Within r2SCAN on r2SCAN+rVV10 geometries, a C atom (bonded to 4 F) of intact adsorbed CF4 on monoclinic HfO$_{2}$($\bar{1}$11) hydroxylated to 2.3 bridged and 2.3 terminal OH groups/nm² (coverage 0.76 per nm²) (remark: less sure, as electrons probably drifted into a level that the hole pulls down) is found to have an atoms-in-molecules (AIM) charge on C with the core vacancy present and its charge counted of 1.55 e and an adsorbate's uptake of Bader electrons in response to core ionisation (overstates the charge transfer) of 0.09.

Within r2SCAN on r2SCAN+rVV10 geometries, a C atom (bonded to 2 H, N and C; C-N 1.50 Å, C-C 1.52 Å) of intact adsorbed Hf(NEtMe)4 on amorphous SiO2 with 4.1 OH per nm² (coverage 0.69 per nm²) (remark: one small patch, and a learned potential made the glass; the surface is metastable, as it has a lower form; at best metastable, as a reacted form is lower) is found to have a ground-state Bader charge of C of 0.29 e, an atoms-in-molecules (AIM) charge on C with the core vacancy present and its charge counted of -0.78 e and an adsorbate's uptake of Bader electrons in response to core ionisation (overstates the charge transfer) of 0.09.

Within r2SCAN on r2SCAN+rVV10 geometries, a C atom (bonded to 3 H and C; one of 2 alike) of intact adsorbed ZnEt2 on hydroxylated α-Al$_{2}$O$_{3}$(0001) (15.3 bridging OH/nm²) (coverage 0.73 per nm²) is found to have a ground-state Bader charge of C of -0.01 e, an atoms-in-molecules (AIM) charge on C with the core vacancy present and its charge counted of -1.09 e, an adsorbate's uptake of Bader electrons in response to core ionisation (overstates the charge transfer) of 0.08 and a range of initial-state C 1s core-level shifts among like atoms (max − min) of 0.06 eV.

A C atom (bonded to 3 H and C) of intact adsorbed MeCHO on Ru(0001), with a quarter layer of O in hcp hollows (2×2) (coverage 0.99 per nm²) was studied in r2SCAN on r2SCAN+rVV10 geometries (remark: the hole is probably overscreened in this small cell), where its atoms-in-molecules (AIM) charge on C with the core vacancy present and its charge counted equals -1.10 e and its adsorbate's uptake of Bader electrons in response to core ionisation (overstates the charge transfer) equals 0.63.